First-principles data

1. Pt3Si in Pm-3m: RPA@PBEsol (remark: doubtful: it includes the strain energy of another functional's geometry) formation energy -0.32 eV/atom [lab value: Pt3Si (phase not stated): formation enthalpy -211 kJ/mol, or -0.546 eV/atom (298 K)]
2. Ta3SnGe5 in C2: RPA@r²SCAN formation energy -0.17 eV/atom
3. TiNi4Au in F-43m: DFT (r2SCAN) formation energy -0.31 eV/atom
4. Sb3Se3O2 in I4/mmm: rev-vdW-DF2 formation energy -0.67 eV/atom
5. Pb2Ge3 in R3m: DFT (r2SCAN) formation energy 0.21 eV/atom
6. La3Pd4Si4 in Immm: DFT-PBEsol formation energy -0.97 eV/atom
7. Li7Au2 in P-31m: vdW-DF-cx (remark: doubtful: it includes the strain energy of another functional's geometry) formation energy -0.22 eV/atom
8. Zr3CuN in Cmcm: BEEF-vdW formation energy -0.83 eV/atom
9. AgCd2InSe4 in I-42m: DFT (r2SCAN) formation energy -0.64 eV/atom
10. Pb4ZnSe5 in R-3m: DFT (r2SCAN) formation energy -0.61 eV/atom
11. PtAgCuAl in Pmmm: DFT (LDA) formation energy -0.39 eV/atom
12. Ti2Nb6C4AsP3 in Cm: r²SCAN+rVV10 (remark: doubtful: it includes the strain energy of another functional's geometry) formation energy -0.98 eV/atom